DFT results

According to MACE-MPA-0+D3(BJ) (machine-learned potential), AsNbO₄ [P-1] has a formation energy per atom of -2.1 eV per atom.
At the r2SCAN+D3(BJ) level, ZnSe [P4/nmm] shows a bulk modulus B of 28 GPa. In experiments on ZnSe (cubic ZnS type, F-43m), the bulk modulus is 60 GPa (mean cation polyhedral modulus, equals crystal's by symmetry).
At the DFT-PBE level, Ba₂TiVS₆ [P-3m1] (biaxial ε_∥ = +2%, (0001) plane) shows a cell length a of 6.923 angstrom, a unit-cell parameter c of 5.624 angstrom, a mass per unit volume of 4.025 g/cm^3, a mean nearest-neighbour distance of 2.597 angstrom, a shortest bond length from Ba to its first coordination sphere of 3.408 angstrom and a maximum first-shell bond length around barium of 3.538 angstrom.
According to rev-vdW-DF2, PbO [Pmn2₁] (biaxial ε_∥ = +1.5%, (010) plane) has a cell length a of 3.581 angstrom, a length of lattice vector b of 5.996 angstrom, a unit-cell parameter c of 3.624 angstrom, a mass per unit volume of 9.527 g/cm^3, a mean nearest-neighbour distance of 2.248 angstrom and a shortest bond length from O to its first coordination sphere of 2.248 angstrom. Measurements on unstrained PbO (litharge (red), P4/nmm) find a density of 9.335 g/cm³.
At the DFT-PBEsol level, MoCo [P-6m2] shows a mass per unit volume of 10.06 g/cm^3, a mean nearest-neighbour distance of 2.589 angstrom, a cell length a of 2.661 angstrom, a unit-cell parameter c of 4.168 angstrom and a Co-site bond length averaged over the 12 nearest neighbours of 2.625 angstrom.
According to PET-OMAD-S (machine-learned potential), AgGaS₂ [Pmn2₁] has a formation energy per atom of -0.4 eV per atom. As measured, AgGaS2 (I-42d) has a formation enthalpy of -302.8 kJ/mol (298 K, EMF).
According to DFT-PBE, Pb₂SnTiO₆ [Pmm2] has a CBM effective mass of 0.81 m₀.
At the Stillinger-Weber (force field) level, ordered Hg₀.₂₅Zn₀.₇₅S₀.₈₇₅Se₀.₁₂₅ [P3m1] shows an elastic tensor component C44 of 23.93 GPa.
According to DFT-PBEsol, seifertite (SiO₂) has a bulk modulus B of 310 GPa. In the lab, SiO2 (amorphous, fused silica) shows a bulk modulus of 38 GPa.
At the DFT-PBEsol level, RuCoSi₂ [P4/mmm] (remark: without LO-TO splitting) shows a highest optical phonon frequency at Γ of 469 1/cm.
At the PET-OMat-S (machine-learned potential) level, Hg₂CuSn [Fm-3m] shows an average volume per atom of 22 A^3/atom.
According to DFT-PBE, L12 PdCu₃ [Pm-3m] (remark: doubtful) has a D(E_F) of 0.454 states/eV per atom and an average Fermi velocity of 6.046 10⁵ m/s.
According to PET-OMat-S (machine-learned potential), NdAlSi [I4₁md] (biaxial ε_∥ = -1.5%, (001) plane) has a strain energy of 4.473 meV per atom and an average in-plane stress (tensile positive) of -2.244 GPa.
According to DFT-PBE, Ta2NbCN2 [Imm2] has a formation energy per atom of -0.9 eV per atom.
At the DFT (LDA) level, a nanosheet of Bi₂SeTe₂ (remark: doubtful) shows an electron affinity of 5.0 eV.
At the PET-MAD-S 1.6 (machine-learned potential) level, GeSb2Se2Te2 [Imm2] shows a lowest zone-center optical phonon frequency (negative if imaginary) of -107.3 1/cm.